First-principles data

Compound & Space group & Functional & Result \\
\hline
Ti$_{2}$NbC$_{3}$ & Pnma & DFT (r2SCAN) & optical dielectric constant (real part, 633 nm) 11; dielectric loss factor ε″ at 633 nm wavelength 10 \\
LaNi5Si3 & Cmcm & DFT (r2SCAN) & interband ε$_{2}$ at 3 eV 9.8; interband ε$_{2}$ at 5 eV 8.3 \\